Q: What does rev-vdW-DF2 give for an ordered monolayer of the alkyne C14H26 (R-C≡CH → RCC* + ½ H2, R = dodecyl) on pristine Au(111) (packing density 4.58 molecules/nm², 1 per supercell) (remark: this kind of calculation missed its lab check; such changes were mostly too negative; without the herringbone reconstruction)?
A: The WF shift vs. uncoated substrate is -2.21 eV.

Task: estimate the HSE result for nitrogen substituting for oxygen in amorphous indium zinc oxide with In:Zn = 1:2 (on the oxygen site formerly bound to zinc at 2.00 and 2.09 Å and to indium at 2.08 and 2.09 Å) (remark: a learned potential made the glass; not checked against measurements, and a related check on crystals missed; one site in one model; may include the glass's own relaxation; a lower form of another sort isn't counted).
Answer: (+/−) CTL above the VBM 1.96 eV

Task: estimate the HSE result for C_O with added H near the a-Al2O3/a-In3GaZn2O8 interface (within non-crystalline Al2O3, 0.3 Å from interface no. 1) (remark: one site in one model; includes a wider rearrangement of the stack; an unsure charge correction; the passivant doesn't stay bonded at the defect; not checked against measurements).
Answer: passivation energy with respect to molecular H2 for EF at midgap of amorphous In3GaZn2O8 (exothermic < 0) -2.07 eV

Task: estimate the GGA-PBEsol result for the band of the rock of CH3 bonded to O (2 modes per cell) at the reacting site after the step O-H* + Hf(MeCp)2Me(OMe) → O-Hf(MeCp)Me(OMe)* + MeCpH on α-cristobalite SiO2(101) with 4.9 single silanols per nm² (1.6 nm² cell) (remark: not checked against measurements; the product may have lower forms; rough, from few k-points).
Answer: infrared intensity per cell, sum of the two in-plane polarizations 200 km/mol

Q: What does r2SCAN+rVV10 give for a free-standing (010) film of 6 cation layers cut from non-polar orthorhombic (Pbcn) HfO2 (indexed on a 4.9 × 5.7 × 5.2 Å cell, with 2 H2O taken up on each face per 25 Å² cell) (remark: not checked against measurements; it may have no barrier to the lower form; only metastable)?
A: The longitudinal surface stress along the 4.90 Å edge of the surface cell (negative if compressive) is 1.33 N/m, the transverse surface stress (90° to the 4.90 Å cell axis, tensile > 0) is -0.69 N/m and the shear surface stress abs(f12) (axis 1 along the 4.90 Å lattice vector) is 0.15 N/m.

Task: estimate the HSE06 + one-dimensional multiphonon theory result for an O_As center in zinc-blende gallium arsenide (F-43m) (spin-polarized, total moment 0 μB at charge state +1 and 1 μB at charge state 0) (remark: one charge is never the lowest (negative U); near or past the s-wave limit, so it only shows fast capture; such values missed their lab check badly, and real capture can be far faster).
Answer: electron-capture cross section of the +1 charge state at 300 K, direct multiphonon process 1.4e-12 cm², electron-capture cross section of the +1 charge state at 150 K, direct multiphonon process 3.4e-12 cm², electron-capture cross section of the +1 charge state at 450 K, direct multiphonon process 8.2e-13 cm², electron capture coefficient Cn at 300 K by direct multiphonon capture, initial charge state +1 6.6e-05 cm³/s and Eσ for electron capture near 300 K, initial charge state q = +1 -0.03 eV

Task: estimate the RPBE on rescaled r2SCAN geometries result for a substrate-free layer, 3.02 nm thick, parallel to the (0001) plane of hexagonal molybdenum phosphide (MoP) (P-6m2) (19 atomic planes, Mo termination on each side, ordered O adsorption on the top surface at 5.5 atoms nm⁻²).
Answer: density of states at the Fermi energy per conductor atom 0.514 states/(eV atom)

Q: What does HSE give for Al on La's site next to F on O's site in hexagonal La2O3 (P-3m1) (charge 0, spin 1/2, on the O site with 6 La at a mean 2.73 Å, about C1 symmetry, nucleus: La with 7 O at 2.33 to 2.87 Å, 3.7 Å from the atom with the most spin) (remark: the cell is far too small for this state; the isotropic part lacks core polarization)?
A: The smallest-magnitude principal value of the ¹³⁹La hyperfine tensor is 29.2 MHz, the ¹³⁹La A-tensor principal component (intermediate in magnitude) is 33.1 MHz and the principal ¹³⁹La hyperfine coupling of largest magnitude is 46.3 MHz.

Q: What does GGA-PBEsol give for nitrogen at the coincidence-lattice interface between Cu(111) and the Al-terminated (0001) face of wurtzite-structure AlN (0.72 nm² of interface per solute atom, surface cell ratio 13:9, relative rotation 13.9°, residual AlN strain -2.2% / -2.2%) (remark: the same calculation in r2SCAN missed its lab check; an idealized interface, with no sites tried inside the AlN; the conductor would break within itself first; includes a transfer of charge that parted faces wouldn't have)?
A: The change in Griffith work of interfacial separation per solute atom (Rice-Wang, negative if embrittling), solute on the AlN fracture surface is -2.23 eV.

Q: What does DD-r2SCAN give for N on Si's site next to interstitial O in diamond cubic Si (Fd-3m) (net spin 0 μB at charge +1 and 1 μB at charge 0) (remark: such values missed their lab check)?
A: The vertical emission energy for radiative capture of an electron by the defect in charge state +1 is 0.36 eV and the vertical photoionization energy for hole emission from charge state +1 is 0.78 eV.

Q: What does r2SCAN-D4/SMD//B3LYP-D4 give for F⁻-induced Si–O bond scission of Si(OH)3-OH in water (associative attack at 1 molar etchant, with 6 more water molecules included explicitly) (remark: this method missed its lab check; the change with temperature is unreliable)?
A: The log10 of the reaction rate per bond in 1/s from the Eyring equation at 80 °C with 1 M etchant is 2.9.

Q: What does r²SCAN give for a Ga atom (bonded to 5 O; 3.19 Å from the defect) at interstitial H (charge -1; as a hydroxyl; nearest metals Ga at 2.3 Å, Ga at 2.5 Å, Ga at 2.6 Å, Zn at 2.6 Å and In at 2.6 Å) in a-InGaZnO (In:Ga:Zn = 2:1:2) (remark: not checked against measurements; a learned potential made the glass; metals trap two of the electrons, and in HSE06 such forms are almost never as stable as charge +1; includes a lasting rearrangement of the glass; without the cell's charged background, about 0.2 eV higher per unit of positive charge; with the core hole its sign may differ)?
A: The initial-state Ga 1s binding energy relative to the average for gallium in the defect-free film is -0.18 eV and the Ga 1s binding energy shift in the initial-state approximation, relative to the same atom without the defect is -0.11 eV.

Task: estimate the PBEsol on r2SCAN+rVV10 geometries result for a free-standing (-111) film of 6 cation layers cut from monoclinic (P21/c) Hf0.5Zr0.5O2 (Hf and Zr in alternate planes, bare, doped with 2 Sm for Hf and 1 O vacancy per 44 Å² cell, dopants in the outermost cation layer) (remark: not checked against measurements).
Answer: solution energy of Sm taking up bixbyite Sm2O3 and giving off monoclinic HfO2 -0.443 eV per Sm and ΔE_vac(doped) − ΔE_vac(undoped) with ΔE_vac taken as dopant-side face minus far face -1.21 eV

Task: estimate the rev-vdW-DF2 result for SiIOCH3 on Si-terminated HfSi(210) (b < c < a setting).
Answer: silicon–iodine bond length in the adsorbate 2.74 Å

Q: What does LAK on r2SCAN geometries give for an O atom (bonded to 1 In and 2 Ga at 1.83 to 2.10 Å) in amorphous In-Ga-Zn oxide (In:Ga:Zn = 2:3:1) (defect-free, quenched sample 4) (remark: such values missed their lab check; a learned potential made the glass)?
A: The NQCC C_Q for ¹⁷O is 5.14 MHz.

Q: What does ωB97M-V/SMD//B3LYP-D4 give for OH⁻-induced cleavage of the Si-C bond of SiF3-CH2Cl in water (cluster model of an as-deposited or plasma-treated low-k film) (associative attack at 1 molar etchant, with 3 more water molecules included explicitly) (remark: this method missed its lab check; the change with temperature is unreliable)?
A: The largest free energy barrier at 80 °C measured from the reactants or any preceding minimum is 126.5 kJ/mol and the log10 of the reaction rate per bond in 1/s from the Eyring equation at 80 °C with 1 M etchant is -5.8.

Task: estimate the TASK result for N on O's site with added F near the interface of amorphous SiO2 on amorphous InGaZnO4 (6.5 Å into the amorphous InGaZnO4 from interface 1) (remark: one site in one model; one charge is only metastable; includes a wider rearrangement of the stack; an unsure charge correction; the same calculation in HSE06 missed its lab check).
Answer: (+5/+4) charge transition level above the a-InGaZnO4 VBM -2.93 eV

Q: What does r2SCAN+rVV10 on rescaled rev-vdW-DF2 geometries give for In in place of one Mo atom 5.2 Å below the Mo(111) surface (remark: the same calculation in rev-vdW-DF2 missed its lab check on pure metals)?
A: The substitution energy of In for Mo (In referenced to gas-phase InH3 minus 3/2 H2, Mo to solid Mo) is -0.68 eV.

Q: What does B3LYP-D4/C-PCM with no outer waters give for the aqueous species Zr(C3H2O4)(OH)(H2O)4⁺ (distorted pentagonal bipyramidal, singlet, ligand bound by 2 carboxyl O; ligand, in any protonation state: malonate)?
A: The harmonic wavenumber of the highest-frequency mode is 3860 cm^-1.

Task: estimate the transition-state theory on RPBE with r2SCAN+rVV10's prefactor result for a single Cu adatom on Ta(110) with Si in a quarter of its top layer (remark: not checked against measurements; probably depends on the cell's size; the added element's arrangement is assumed; the prefactor is assumed, and may be tenfold off).
Answer: exchange frequency per pathway with a surface atom at 25 °C 7200 s⁻¹, exchange frequency per pathway with a surface atom at 100 °C 410000 s⁻¹, exchange frequency per pathway with a surface atom at 250 °C 4.1e+07 s⁻¹ and exchange frequency per pathway with a surface atom at 400 °C 5.3e+08 s⁻¹

Task: estimate the r2SCAN+rVV10 result for an unsupported 8-cation-layer Hf0.5Zr0.5O2 (011) slab cleaved from the centrosymmetric orthorhombic Pbcn phase (indexing cell: 4.9 × 5.7 × 5.2 Å, cation order: alternating Hf/Zr planes, H2O coverage: 3 per 38 Å² cell on each face) (remark: not checked against measurements; sensitive to the arrangement of H).
Answer: mean cation–anion bond length in cation layer 1 (numbered from the higher-vacuum-level side) 2.085 Å, mean cation–anion bond length in cation layer 2 (numbered from the higher-vacuum-level side) 2.088 Å, mean cation–anion bond length in cation layer 3 (numbered from the higher-vacuum-level side) 2.090 Å, mean cation–anion bond length in cation layer 4 (numbered from the higher-vacuum-level side) 2.089 Å, mean cation–anion bond length in cation layer 5 (numbered from the higher-vacuum-level side) 2.089 Å and mean cation–anion bond length in cation layer 6 (numbered from the higher-vacuum-level side) 2.090 Å

Task: estimate the HSE result for a Ga atom (bonded to 1 H at 1.83 Å and 4 N at 1.97 to 2.02 Å; bonded to the added H; 3.5 Å into the GaN from the interface at the Ga face (0001) of GaN) at interstitial H (charge -1; 2.9 Å into the GaN from the interface at the Ga face (0001) of GaN) in a stack of commensurately strained Al0.25Ga0.75N on (0001) GaN (remark: one small model of the interface; the alloy is an ordered stand-in).
Answer: q_IAO(Ga) in the ground state 0.83 e

Task: estimate the LAK on r2SCAN geometries result for an O atom (bonded to 2 In and 2 Zn; 3.45 Å from the defect) at an O vacancy holding one H (charge +1; as H on metal; the missing O was bonded to 1 In and 3 Zn; nearest metals Zn at 1.8 Å, Zn at 1.8 Å, Zn at 2.0 Å, In at 2.4 Å and Ga at 3.6 Å) in a-InGaZnO (In:Ga:Zn = 1:1:4) (remark: such values missed their lab check; a learned potential made the glass; the sign means little, as η is near 1).
Answer: NQCC C_Q for ¹⁷O -2.54 MHz

Q: What does ωB97M-V/SMD//B3LYP-D4 give for the aqueous-phase reaction SiH3-SiH3 + NH2O⁻ (Si–Si cleavage, Si cluster model) (associative attack at 1 molar etchant, with 3 more water molecules included explicitly) (remark: this method missed its lab check; no saddle was found, so a constrained structure stands in for it)?
A: The relative electronic energy of TS1 (Si–O bond forming, separated reactants = 0) is -32.8 kJ/mol.

Q: What does HSE06 (partly with r2SCAN force constants) + T-matrix give for F on P's site in zinc-blende GaP (F-43m) (charge +2, F relaxed off the site) (remark: not checked against measurements; the defect's scattering is probably a little low; a charged defect's resonance can depend on the cell's size)?
A: The first (lowest) phonon-scattering resonance frequency, from phase shifts, whether sharp or broad is 2.6 THz.

Q: What does LAK on r2SCAN geometries give for an In atom (bonded to 5 O; to 4 O without the defect; 3.80 Å from the defect) at an O vacancy (charge 0; the missing O was bonded to 2 In and 2 Ga; nearest metals Ga at 1.7 Å, In at 2.3 Å, Ga at 2.4 Å, In at 2.5 Å and Ga at 3.5 Å) in amorphous In-Ga oxide (In:Ga = 3:1) (remark: such values missed their lab check, which had only other elements; a learned potential made the glass; the structure isn't a minimum in HSE06; it may ionize in a larger cell)?
A: The ¹¹⁵In quadrupole coupling C_Q (eQV_zz/h) is -162 MHz.

Q: What does ωB97M-V/SMD//B3LYP-D4 give for the wet chemical oxidation of the Si-Si bond of SiH(SiH3)2-SiH3 (Si cluster model) with aqueous H2O2 (microsolvated by 4 additional waters, etchant at 1 mol L⁻¹, alternative to the lowest-energy path found, oxidation in a single step) (remark: this method missed its lab check)?
A: The largest free energy barrier at 25 °C measured from the reactants or any preceding minimum is 136.1 kJ/mol.

Task: estimate the r²SCAN result for an In atom (bonded to 4 O and 1 H; to 5 O without the defect; 1.83 Å from the defect) at an O vacancy holding one H (charge +1; as H on metal; the missing O was bonded to 1 In and 3 Zn; nearest metals In at 1.8 Å, Zn at 2.1 Å, Zn at 2.3 Å, Zn at 3.1 Å and Zn at 3.3 Å) in amorphous ternary oxide containing indium and zinc in a mole ratio of 1 to 1 (remark: not checked against measurements; a learned potential made the glass; includes a lasting rearrangement of the glass; without the cell's charged background, about 0.2 eV higher per unit of positive charge; with the core hole its sign may differ).
Answer: initial-state In 1s binding energy relative to the average for indium in the defect-free film 0.57 eV and In 1s binding energy shift in the initial-state approximation, relative to the same atom without the defect 0.62 eV

Q: What does r2SCAN+rVV10 give for one Ne atom in SnO2 with an amorphous structure (at one cell's bottleneck, in a ring of 4 Sn and 4 O atoms, centred 1.66 Å from the nearest atom of the undisturbed glass, closest contact Ne to O 2.08 Å) (remark: not checked against measurements; a learned potential made the glass; bonds of the glass change)?
A: The ETS − E_gas for permeation (TS: highest point of the easiest path through the glass, gas: free-gas reference state) is 2.70 eV, the overall diffusion barrier along the optimal minimum-energy path (MEP) through the glass, referenced to the lowest-energy site is 2.17 eV and the zero-point energy (ZPE) correction to the energy barrier for permeation is 0.05 eV.

Q: What does RPBE give for a 6-atom Ni cluster on the bare TiC(100) surface (lowest-energy isomer identified, without surface reaction) (remark: the same calculation in r2SCAN+rVV10 missed its lab check; the program warned about an electronic state)?
A: The energy per atom to break the cluster up completely into isolated adatoms on the surface is 0.65 eV, the detachment energy of one atom to an isolated adatom is 0.51 eV, the E/atom above the bulk metal is 0.66 eV, the average binding energy per atom of the supported cluster, free-atom reference (positive = bound) is 3.47 eV, the energy cost of dividing into two surface-bound clusters with 4 and 2 atoms is 0.84 eV and the energy cost of dividing into two surface-bound clusters with 3 and 3 atoms is 1.42 eV.

Q: What does r2SCAN molecular dynamics give for the recoil ejection of F from the surface of initially bare Ge(100), with buckled dimers (p(2×2)), then modified (added F: 4.7 per nm²) (kick along the outward normal to the F atom, which has 1 F-Ge bond to the surface and is outermost, 1.28 nm² cell at 0 K, one trajectory after a recoil of 5.18 eV)?
A: The fluorine height increase Δh at 7.81 fs is 0.53 Å, the fluorine height increase Δh at 17.49 fs is 1.06 Å, the fluorine height increase Δh at 30.19 fs is 1.58 Å, the fluorine height increase Δh at 43.3 fs is 2.00 Å and the fluorine height increase Δh at 61.89 fs is 2.51 Å.

Task: estimate the transition-state theory on RPBE//r2SCAN+rVV10 result for the reaction Sn (second layer) + Ge (top layer) → Sn (top layer) + Ge (second layer) (direct exchange between the top two layers; the two bonded atoms swap places directly, with no adatom or vacancy to help) on Ge(001)-(2×1)-Cl surface (2.56 nm² supercell) (remark: not checked against measurements; a structure isn't fully relaxed; this method's largest rise lies between other states).
Answer: log10[k(300 °C)/s⁻¹] 1.1, log10[k(400 °C)/s⁻¹] 3.1 and log10[k(500 °C)/s⁻¹] 4.5